Computed values

tetragonal AlCuPt2 (space group P4/mmm, no. 123), In-for-Cu substitution, In doping level: 25% / DFT (PBEsol) / DOS near EF (about ±0.4 eV) 0.241 states/eV per atom
monoclinic Ge3Ni2O8 (space group C2/m, no. 12), (110) slab, 14.6 Å thick / hybrid DFT (HSE06) / VBM depth below vacuum 7.73 eV
tetragonal Co3Ni (space group I4/mmm, no. 139), Zn-for-Co substitution (site 2 of 2), 1 of 24 replaced / DFT (PBEsol) / DOS near EF (about ±0.4 eV) 1.068 states/eV per atom / near-EF spin polarization -63.28 % / net spin magnetisation per cell 42.15 μ_B / maximum local spin moment 1.701 μ_B
orthorhombic B7Mg (space group Imma, no. 74), Ba-for-Mg substitution (12-fold site), 1 of 4 replaced / DFT (r2SCAN) / substitution energy 7.85 eV
trigonal O9RuSr3Ti2 (space group P-3m1, no. 164), Ba-for-Sr substitution (site 2 of 2), 1 of 6 replaced / SCAN+rVV10 / DOS near EF (about ±0.4 eV) 0.154 states/eV per atom / near-EF spin polarization -98.60 % / net spin magnetisation per cell 4 μ_B / maximum local spin moment 1.450 μ_B
Al4P2AsSb (space group Amm2), neutral Al-on-Sb antisite, 32-atom cell / DFT (r2SCAN) (remark: doubtful) / net spin magnetisation per cell 0.148 μ_B / maximum local spin moment 0.028 μ_B
Li2ThTl2S4 (space group C2/m), neutral Li-on-Th antisite, 36-atom cell / EV93 (remark: doubtful: the moment doesn't fit the electron count, so bands are partly filled on this k-mesh) / net spin magnetisation per cell 0.785 μ_B / maximum local spin moment 0.081 μ_B
hexagonal Al3PdRh2Zr3 (space group P-62m, no. 189) / hybrid DFT (HSE06) / enthalpy of formation -1.01 eV per atom
monoclinic Br2Cl4HOs (space group C2/m, no. 12) / DFT (LDA) / magnetization M 0.00 Bohr magnetons per atom
trigonal Pd3Se2Te8Ti2 (space group P3m1, no. 156), neutral Te-site vacancy (site 8 of 8), 45-atom cell, chemical potentials of the pure elements / rVV10 / ΔEf 1.47 eV
NaO2Br (space group P21/c), (010) surface, 11.3 Å film / WC / theoretical band-gap energy 2.05 eV
rhombohedral Co5Mo (space group R-3c, no. 167), neutral Mo-site vacancy, 36-site supercell, μ_Mo at the Mo-rich limit / DFT (PBEsol) / ΔEf 2.23 eV
tetragonal Cu4MnS5 (space group I-4, no. 82), (100) slab, 16.2 Å thick / BEEF-vdW / theoretical band-gap energy 0.00 eV
hexagonal Co3GeNb2 (space group P63/mmc, no. 194), (10-10) slab, 4.2 Å thick / DFT (PBEsol) / theoretical band-gap energy 0.00 eV
Ru4CuAl5 (space group P4/m) / DFT (PBEsol) (remark: without LO-TO splitting) / highest optical phonon frequency at Γ 418 cm-1
orthorhombic AsCs2Li4Sb (space group Pmm2, no. 25) / RS-DDH / theoretical widest gap in the density of states around EF 1.600 eV / theoretical ε(lowest unoccupied) − ε(highest occupied) 1.600 eV